Computed values

| compound | system | method | remark | result |
|---|---|---|---|---|
| Si(111) with a full layer of Cl, one on each top Si atom | etch step (*Si)2SiCl2 + Cl2(g) → (*Si)SiCl3 + *SiCl (Cl2 breaking the Si-Si back bond; once the site has reacted with 1 Cl2), 1.15 nm² surface cell | RPBE//r2SCAN+rVV10 | not checked against measurements; an adsorbed atom starts beneath the surface; includes the strain of a crowded layer | energy of adsorption before the reaction step (negative if bound) 0.09 eV |
| α-cristobalite SiO2(101) with 4.9 single silanols per nm² | etch step (*O)SiF3 + FNO(g) → *ONO + SiF4(g) (FNO breaking the last Si-O back bond; once the site has reacted with 2 HF), 1.63 nm² cell | HSE06-D3(BJ)//r2SCAN+rVV10 with a ωB97M-V cluster correction | not checked against measurements | energy change on adsorption of the intact reactant (negative if bound) -0.42 eV; energy of the separated products relative to the separated reactants 0.09 eV; reaction energy before product desorption (relative to isolated reactants) -0.17 eV; desorption energy of the gas-phase product 0.26 eV |